Calculated properties

crystal & space group & system & method & remark & result \\
\hline
alpha-quartz SiO2 & P3221 & Na(i)-B(Si) associate, charge +1, C1 symmetry, local vibrational mode: the highest of 4 & RPBE at r2SCAN's lattice & its lab check passed, but had no case like this & harmonic vibrational wavenumber 1358 cm-1 \\
c-Si & - & Fe(i)-B(Si) associate, charge 0, C3v symmetry, local vibrational mode: the highest of 2 found about its light atoms & HSE06 at r2SCAN's lattice & further local modes may be missing & harmonic wavenumber for a supercell of 64 lattice sites with single-k-point sampling 668 cm-1 \\
β-Si3N4(0001) with 6.0 NH2 and 6.0 NH per nm² & - & band of the symmetric C-H stretch of CH3 bonded to Si (2 modes per cell) at the reacting site after the step N-H* + SiMe3Cl → N-SiMe2Cl* + CH4, 1.5 nm² cell & PBEsol & such values missed their lab check in r2SCAN+rVV10; the product may have lower forms & intensity-weighted mean harmonic frequency 2947 cm-1 \\
monoclinic HfO2 & P21/c & interstitial F next to interstitial H, charge 0, C1 symmetry, local vibrational mode: the 2nd highest of 2, a bend or wag of H across its bond to O & RPBE at r2SCAN's lattice & - & harmonic vibrational wavenumber 890 cm-1 \\